First-principles data

formula, symmetry, functional, surface energy γ [J/m^2]
AsInSe3Zn(110) surface, "Pmn21, No. 31", r²SCAN+rVV10, 0.4